Compound, Method, Remark, Minimum W(ads)-W(surf) bond distance [Å], "Shortest interfacial Cl–W bond, adsorbate Cl to surface W [Å]", "Shortest interfacial O–W bond, adsorbate O to surface W [Å]", d_max(W-Cl) within the adsorbate [Å], Tungsten–oxygen bond length in the adsorbate [Å]
WOCl4 adsorbed on the W(110) surface, rev-vdW-DF2, "some starts fell apart, so it may be short-lived", 2.64, 2.44, 2.07, 2.51, 2.09